Q: What does r2SCAN give for C6InLu3N12 (R3) (remark: doubtful: two programs disagree under PBEsol)?
A: The hole mass (harmonic mean over directions) is 1.878 m_e.